| crystal | space group | system | theory | remark | result |
|---|---|---|---|---|---|
| clean (110) facet of Mo | - | reaction MoO2(acac)2 → C10H13MoO6* + H* (by C-H scission; MoO2(acac)2 = bis(acetylacetonato)dioxomolybdenum), slab cell with a surface area of 1.54 nm² | r2SCAN+rVV10 | other bonds change too | Bader charge of the reacting C atom at the transition state -0.13 e; Bader charge of the reacting H atom at the transition state -0.17 e |
| AlH₂* → AlH* + H* on the Al-terminated Al₃Ta(110) surface | - | - | rev-vdW-DF2 | the saddle has no imaginary mode on a rigid slab | Al-H distance in the transition state (breaking bond) 2.34 Å; net Bader charge on the adsorbate in the transition state -0.60 e; zero-point correction to the forward barrier -0.07 eV |
| amorphous InGaZnO4 | - | Zn atom (with a share of the trapped electrons; neighbours O at 1.97, 1.98 and 2.09 Å; nearest metal In at 2.58 Å; 1.84 Å from the defect) at an O vacancy (charge 0; the missing O was bonded to 2 In and 2 Zn; nearest metals In at 1.7 Å, Zn at 1.8 Å, In at 2.4 Å, Ga at 3.0 Å and Zn at 3.5 Å) | LAK on r2SCAN geometries | such values missed their lab check; a learned potential made the glass; includes a lasting rearrangement of the glass | quadrupole coupling C_Q of ⁶⁷Zn 13.5 MHz; field-gradient asymmetry η 0.82 |
| GaN (gallium nitride) | - | Ni interstitial (Niᵢ), charge +2, spin 1, about C3v symmetry, nucleus: Ga with 4 N at 1.91 to 2.01 Å and 1 Ni at 2.63 Å, 2.63 Å from the atom with the most spin, mean of 3 alike | PBEsol on HSE06 geometries | the isotropic part lacks core polarization | isotropic ⁶⁹Ga hyperfine coupling a -6.99 MHz; axial ⁶⁹Ga hyperfine coupling b (A∥ = a + 2b) 0.74 MHz |
| h-BN | P63/mmc | interstitial Pd | DD-RSH-CAM | a lower state may be missing; this method missed its lab check | highest stable charge 2 e; lowest stable charge -2 e |
| butanal adsorbed on TiN(111), with a full layer of O in the places of the next N | - | 1.08 intact molecules per nm² | r2SCAN+rVV10 | an idealized termination; a bond of the surface opens | shortest bond from adsorbate O to surface Ti 1.95 Å; largest change in C-O bond length on adsorption 0.052 Å; largest change in C-C bond length on adsorption 0.039 Å; largest change in C-H bond length on adsorption -0.019 Å |
| amorphous Zn2SiO4 | - | reaction Si-O + HF → Si-F + H-O of one molecule with one Si-O bond, at one 1.64 Å bond picked for a low transition state, with the attacked Si bonded to 4 O, and the leaving O to 1 Si and 2 Zn at angles of 108° and 125° to the bond | r2SCAN+rVV10 | a learned potential made the glass; other bonds change too; rough, as the saddle's unstable mode wasn't resolved; includes a lasting rearrangement of the glass; a higher saddle may lie on the way | zero-point correction to the transition-state energy (relative to the free gas and the empty glass) 0.09 eV |
| gas-phase dissociation GeCl3(NHtBu)⁻ → GeCl2(NHtBu)⁻ + Cl | - | - | ωB97M-V//ωB97X-D3(BJ) | not checked against measurements | dissociation energy at 0 K 2.10 eV |
| MoO₂Br₂ + CH₃OH → MoO(CH₃O)(OH)Br₂ (addition, gas phase) | - | - | ωB97M-V//ωB97X-D3(BJ) | not checked against measurements | reaction enthalpy at 298 K -28.7 kJ/mol; Gibbs energy of reaction at 100 °C and 1 bar 33.2 kJ/mol; Gibbs energy of reaction at 200 °C and 1 bar 50.0 kJ/mol; Gibbs energy of reaction at 300 °C and 1 bar 66.5 kJ/mol; Gibbs energy of reaction at 400 °C and 1 bar 82.8 kJ/mol |
| hexagonal Laves phase ScOs₂ | - | - | DFT (PBEsol) | not checked against measurements | ballistic conductance per area (across the (0001) plane) 0.987 ×10¹⁵ S/m²; ballistic conductance per area (across the (10-10) plane) 0.501 ×10¹⁵ S/m²; ballistic conductance per area (across the (11-20) plane) 0.509 ×10¹⁵ S/m²; ballistic conductance per area (across the (10-11) plane) 0.704 ×10¹⁵ S/m²; ballistic conductance per area (mean over all planes) 0.729 ×10¹⁵ S/m² |
| B3-type Ga₀.₇₅Sc₀.₂₅N with B at 4.17% cation-site occupancy | - | unstressed, disorder represented by a single Ga₃₄Sc₁₂B₂N₄₈ quasirandom cell | DFT-LDA | not checked against measurements | lattice constant a 4.506 Å |
| P substituting for Si at the Σ3 (112)[1-10] symmetric tilt grain boundary in fluorite CoSi2 | - | substituting for Si 1.0 Å from the boundary plane, one solute atom per 1.04 nm² | r2SCAN meta-GGA | not checked against measurements | segregation energy from a substitutional site in bulk CoSi2 (negative if bound) 0.00 eV |